DFT results

W(110) (bare) against a-Si$_{3}$N$_{4}$ terminated by NH$_{2}$ at 4.3 per nm² and NH at 4.3 per nm², initial uptake of Mo(CO)6 after the inhibitor acetylacetone (enol) (100 Pa; a full layer wherever it stays), precursor pressure of 10 Pa | transition-state theory on optB88-vdW//r2SCAN+rVV10 (no better than guessing on published processes) (remark: r2SCAN+rVV10 missed its lab check on sticking probabilities; first steps on ideal surfaces, not a film's selectivity; one patch of a glass that a learned potential made; the slab has a lower form; this approach missed its lab check on selectivity; uptake on W(110) is rough) | log10(R_W(110)/R_Si$_{3}$N$_{4}$) for uptake at 150 °C -13.9 | log10(R_W(110)/R_Si$_{3}$N$_{4}$) for uptake at 250 °C -11.9 | log10(R_W(110)/R_Si$_{3}$N$_{4}$) for uptake at 350 °C -10.5